Simulation summary

A surface In atom (bonded to 5 O, and to O of the adsorbate; 1.5 Å below the adsorbate-free surface's top heavy atom) beside reacted acetylacetone (enol) (split into C5H7O2 (on In) and H (on O)) on surface-fluorinated bixbyite In₂O₃(111) (3.4 F_br/nm²) (adsorption density 0.56 nm⁻²) was studied in r2SCAN ΔSCF on r2SCAN+rVV10 geometries (remark: its lab check passed, but had no case like this; other products may be lower), where its core-level In 3d5/2 binding-energy shift (relative to the substrate's own line) equals 0.61 eV, its initial-state part of the In 3d5/2 shift (relative to the substrate's own line) equals 0.52 eV and its final-state (screening) part of the In 3d5/2 shift (relative to the substrate's own line) equals 0.09 eV.